DFT results

[HSE06] trigonal BaO8P2Ti (P-3m1, No. 164) (remark: doubtful): hole mass (harmonic mean over directions) = 1.922 m_e
[PBEsol] trigonal Mg2S3Sr (P-3m1, No. 164): hole mass (harmonic mean over directions) = 0.463 m_e
[r²SCAN] NaCdP (P63/mmc): hole mass (harmonic mean over directions) = 0.143 m_e
[N12] LiNbOsPb (F-43m): hole mass (harmonic mean over directions) = 0.490 m_e, shear modulus (Hill average) = 67.60 GPa, Young's modulus (Hill average) = 178.7 GPa, elastic constant C11 = 233.9 GPa, elastic constant C12 = 133.3 GPa
[PBEsol] RbIBr2 (R-3m): hole mass (harmonic mean over directions) = 1.220 m_e, shear modulus (Hill average) = 4.23 GPa, Young's modulus (Hill average) = 11.18 GPa, elastic constant C11 = 17.78 GPa, elastic constant C12 = 9.95 GPa
[TASK] Ba2PtSe (R-3m): hole mass (harmonic mean over directions) = 0.628 m_e
[N12] rhombohedral AsBa3H3Mg3Sb2 (R3, No. 146): hole mass (harmonic mean over directions) = 0.566 m_e
[r²SCAN] KScCdF6 (P312) (remark: doubtful): hole mass (harmonic mean over directions) = 7.250 m_e
[BLYP] orthorhombic AlGaPSb (Pmm2, No. 25) (remark: doubtful: the gap is so narrow that the bands may be inverted): hole mass (harmonic mean over directions) = 0.080 m_e
[MS0] rhombohedral LaNaTe2 (R-3m, No. 166): hole mass (harmonic mean over directions) = 0.889 m_e
[WC] rhombohedral Li2PRb (R-3m, No. 166): hole mass (harmonic mean over directions) = 0.409 m_e, shear modulus (Hill average) = 15.32 GPa, Young's modulus (Hill average) = 37.48 GPa, elastic constant C11 = 75.09 GPa, elastic constant C12 = 12.15 GPa
[PBEsol] orthorhombic Ca8SSeTe6 (Pmm2, No. 25): hole mass (harmonic mean over directions) = 0.355 m_e, shear modulus (Hill average) = 7.98 GPa, Young's modulus (Hill average) = 22.14 GPa, highest zone-centre vibration of the computed cell = 244.5 cm⁻¹, Poisson's ratio (Hill average) = 0.388, longitudinal speed of sound in a polycrystal = 3.553 km/s
[GLLB-SC] tetragonal PtSeSr2 (P4/mmm, No. 123): hole mass (harmonic mean over directions) = 0.665 m_e
[PBEsol] SrPbHf2O6 (Imm2): hole mass (harmonic mean over directions) = 1.795 m_e, shear modulus (Hill average) = 80.62 GPa, Young's modulus (Hill average) = 208.0 GPa, Poisson's ratio (Hill average) = 0.290, longitudinal speed of sound in a polycrystal = 5.473 km/s
[LDA] tetragonal HgLiRbSe2 (I-4m2, No. 119): hole mass (harmonic mean over directions) = 0.258 m_e
[WC] orthorhombic Al3AsP2 (Imm2, No. 44): hole mass (harmonic mean over directions) = 0.341 m_e
[rev-vdW-DF2] rhombohedral I6Li2Ti (R-3, No. 148): hole mass (harmonic mean over directions) = 0.716 m_e
[r²SCAN] ScZnAsO (R-3m): hole mass (harmonic mean over directions) = 0.292 m_e
[MS1] tetragonal Ag2BaS4Si (I-42m, No. 121): hole mass (harmonic mean over directions) = 0.557 m_e
[SCAN+rVV10] tetragonal NbO8ScSi2 (I-4, No. 82): hole mass (harmonic mean over directions) = 1.501 m_e
[LDA] tetragonal ordered CdS0.6Te0.4 (I-4m2, No. 119): hole mass (harmonic mean over directions) = 0.144 m_e
[r²SCAN] tetragonal AgAlSiTe4 (I-4, No. 82): hole mass (harmonic mean over directions) = 0.337 m_e, shear modulus (Hill average) = 18.35 GPa, Young's modulus (Hill average) = 46.13 GPa, elastic constant C11 = 46.62 GPa, elastic constant C12 = 19.33 GPa
[rVV10] monoclinic Mg2Pb4S3Se3 (C2/m, No. 12): hole mass (harmonic mean over directions) = 0.244 m_e
[mBJ] rhombohedral CdMgS4Zn2 (R3m, No. 160): hole mass (harmonic mean over directions) = 0.783 m_e
[r2SCAN+D3(BJ)] triclinic BrI3ORbTa (P1, No. 1): hole mass (harmonic mean over directions) = 0.891 m_e, highest zone-centre vibration of the computed cell = 579.4 cm⁻¹, energy of mixing from RbTaOBr4 and RbTaOI4 in the C2 structure = -0.145 meV/atom
[HSE06] triclinic AgCdCuSSe3Sn (P1, No. 1): hole mass (harmonic mean over directions) = 0.258 m_e, energy of mixing from AgCuCdSnSe4 and AgCuCdSnS4 in the I-4 structure = 2.182 meV/atom
[PBEsol] monoclinic Cd2MgS2Se2Zn (Pm, No. 6): hole mass (harmonic mean over directions) = 0.309 m_e, shear modulus (Hill average) = 18.93 GPa, Young's modulus (Hill average) = 51.18 GPa, highest zone-centre vibration of the computed cell = 343.1 cm⁻¹, energy of mixing from MgCd3S2Se2 and MgZn3S2Se2 in the Pm structure = 12.74 meV/atom, Poisson's ratio (Hill average) = 0.352
[PBEsol] Li2CdSnS3Se (Cm) (remark: doubtful): hole mass (harmonic mean over directions) = 0.537 m_e
[r2SCAN+SOC] tetragonal As2Ga4InP3 (I-4m2, No. 119): hole mass (harmonic mean over directions) = 0.187 m_e
[LDA] triclinic AsS3ScSe (P1, No. 1): hole mass (harmonic mean over directions) = 0.913 m_e
[SOGGA] tetragonal AgGaI4 (I-4, No. 82): hole mass (harmonic mean over directions) = 0.721 m_e
[SCAN] rhombohedral B2NP (R3m, No. 160): hole mass (harmonic mean over directions) = 0.300 m_e